When monoclinic NaTlCdS2 (sodium thallium cadmium sulfide) [C2/m] is calculated with r2SCAN meta-GGA, the lattice parameter a is 17.08 Å, the lattice parameter b is 4.321 Å, the c-axis length is 7.979 Å, the mass density is 5.142 g/cc, the ⟨d_NN⟩ is 2.712 Å and the conventional-cell β is 117.6 deg.
When rhombohedral ZrV2N3 (zirconium vanadium nitride) [R32] is calculated with r2SCAN meta-GGA, the bulk resistivity at room temperature is 120 μΩ-cm.
We ran r2SCAN meta-GGA on tetragonal intermetallic Zr4PtGa [I422] and found that its basal-plane resistivity due to electron-phonon scattering at 300 K is 227.7 μΩ-cm, its phonon-limited resistivity along the c axis at 300 K is 49.12 μΩ-cm, its electron-phonon interaction constant lambda is 0.658 and its electron mean free path at 300 K is 1.994 nm.
When rhombohedral HfZr2C2 (hafnium zirconium carbide) [R-3m] is calculated with PET-MAD-S 1.6 (machine-learned potential), the lowest optical phonon frequency at Γ (imaginary shown as negative) is 127.3 cm⁻¹.
We ran OFR2 on trigonal MoAlN2 (molybdenum aluminum nitride) [P3m1] and found that its V/N is 11 Å³/atom.
Experimentally, unstrained AlSb (F-43m) has a band gap of 1.58 eV (indirect). We ran RS-DDH on aluminum antimonide (-1% uniaxial strain along [110]) and found that its computed band gap is 1.6 eV.
We ran r2SCAN meta-GGA on Sn2C3 [I-4m2] and found that its V/N is 14 Å³/atom.
When trigonal MoReS3Te [P3m1] is calculated with DFT-LDA, the computed band gap is 0.0 eV.
When tetragonal intermetallic ScMnAu4 [P4/mmm] is calculated with HSE06 hybrid DFT, the computed band gap is 0.0 eV.
When monoclinic intermetallic CoPdNi4 [P2/m] is calculated with r2SCAN meta-GGA, the mass density is 9.688 g/cc, the ⟨d_NN⟩ is 2.480 Å, the average distance from Co to its 12 nearest neighbors is 2.551 Å and the average distance from Pd to its 12 nearest neighbors is 2.551 Å.
We ran revTPSS on PdNiCuSn [I-4m2] (remark: doubtful: it includes the strain energy of another functional's geometry) and found that its E_f is -0.3 eV atom⁻¹.
When tetragonal AuGaS2 (gold gallium sulfide) [I-42d] is calculated with HSE06 hybrid DFT, the V/N is 21 Å³/atom.
We ran HSE06 hybrid DFT on Zr6GaSi [Pm-3] and found that its E_f is -0.3 eV atom⁻¹.
When orthorhombic intermetallic Ru4NiPdAl4 [Amm2] is calculated with HSE06 hybrid DFT, the computed band gap is 0.0 eV.
When orthorhombic CoBiTe (cobalt bismuth telluride) [Pmn2_1] is calculated with PBEsol+DMFT, the maximum long-time d-shell magnetic moment in the paramagnetic phase is 0.173 μ_B, the maximum equal-time d-shell moment is 1.360 μ_B and the quasiparticle mass renormalisation is 1.370.
We ran r²SCAN+SOC on SrMgPd2 [R-3m] and found that its V/N is 23 Å³/atom.
When SrHfPtAs2 [I-4m2] is calculated with r²SCAN+rVV10, the E_f is -1.1 eV atom⁻¹.
When rhombohedral Ga6AlAs7 (gallium aluminum arsenide) [R3m] is calculated with HSE06 hybrid DFT, the computed band gap is 1.5 eV.
We ran OFR2 on hexagonal close-packed iridium (+3.6% biaxial strain in the (11-20) plane, other dimensions held) and found that its DOS within ~0.2 eV of E_F is 1.347 states/eV per atom, its ⟨v_F⟩ is 4.849 10⁵ m/s, its E(ε) − E(0) is 91.12 meV/atom and its half-trace of the in-plane stress tensor (compression negative) is 26.04 GPa.
When YScAlN3 [P3m1] (-1% uniaxial strain along [0001]) is calculated with PET-OMat-S (machine-learned potential), the E(ε) − E(0) is 1.358 meV/atom and the tension-positive uniaxial stress is -3.736 GPa.
We ran MACE-MPA-0 (machine-learned potential) on orthorhombic intermetallic NbRuIrCu [Pmmm] and found that its E_f is -0.2 eV atom⁻¹.
We ran WC on tetragonal Cs2MgH4 (cesium magnesium hydride) [I4/mmm] and found that its E_f is -0.4 eV atom⁻¹.
We ran rVV10 on monoclinic MgBi2F8 (magnesium bismuth fluoride) [C2/m] and found that its E_f is -2.9 eV atom⁻¹.
We ran PET-OMAD-S (machine-learned potential) on tetragonal Ca3SnTe4 (calcium tin telluride) [I-42m] and found that its V/N is 43 Å³/atom.
When trigonal ScAl5N6 (scandium aluminum nitride) [P3m1] is calculated with PET-MAD-S 1.6 (machine-learned potential), the C44 is 63.20 GPa, the polycrystalline Poisson's ratio ν (Hill average) is 0.290, the polycrystalline longitudinal sound velocity is 9.577 km s⁻¹, the polycrystalline shear wave velocity is 5.208 km s⁻¹ and the Debye temperature derived from elastic moduli is 776.6 K.
When Au2CuSn [R3m] (-0.5% biaxial strain in the (10-10) plane) is calculated with r2SCAN meta-GGA, the V/N is 19 Å³/atom.
We ran PET-MAD-S 1.6+D3(BJ) (machine-learned potential) on trigonal CsK2Cl3 (cesium potassium chloride) [P-3m1] and found that its E_f is -2.3 eV atom⁻¹.
We ran r²SCAN0 on monoclinic SrHfV2O8 (strontium hafnium vanadium oxide) [C2/m] and found that its computed E_g (direct) is 5.740 eV.
We ran DFT-LDA on cubic intermetallic Hf2LiGa [Fm-3m] (on the lattice of Hf2CuGa) and found that its DOS within ~0.2 eV of E_F is 0.436 states/eV per atom and its ⟨v_F⟩ is 3.544 10⁵ m/s.
When monoclinic Ba2LaBiO6 (barium lanthanum bismuth oxide) [C2/m] (-3% uniaxial strain along [010]) is calculated with DFT (PBEsol), the V/N is 17 Å³/atom.
We ran vdW-DF-C09 on In2Al2PBi3 [R3m] and found that its DOS within ~0.2 eV of E_F is 0.119 states/eV per atom.
When monoclinic BiSbS2Te [P2/m] is calculated with r²SCAN+D3(BJ), the Voigt–Reuss–Hill shear modulus is 19.72 GPa, the VRH Young's modulus is 49.55 GPa, the highest Γ-point phonon frequency of the simulation cell is 253.8 cm⁻¹ and the polycrystalline Poisson's ratio ν (Hill average) is 0.256.